Simulation summary

Compound & Space group & Method & Remark & Formation energy [eV per atom] \\
\hline
MgH$_{2}$CdO$_{2}$Cl$_{2}$ & P3m1, no. 156 & mBEEF & - & -1.60 \\
SrGaAlTeSe$_{3}$ & Aem2, no. 39 & DFT (r2SCAN) & - & -1.24 \\
BaSrLi & I4mm, no. 107 & hybrid DFT (HSE06) & - & 0.02 \\
RbAg3Te2 & P-3m1 & r²SCAN+rVV10 & - & -0.35 \\
InAlPAs & Cm & PET-OMat-S (machine-learned potential) & - & -0.38 \\
Ti$_{2}$W$_{3}$CN$_{4}$ & P3m1, no. 156 & WC & doubtful: it includes the strain energy of another functional's geometry & -0.93 \\
La$_{2}$YMoO$_{6}$ & P1, no. 1 & DFT (PBEsol) & not the ground state & -2.98 \\
Fe$_{2}$Rh & Fd$\bar{3}$m, no. 227 & DFT (r2SCAN) & doubtful & 0.02 \\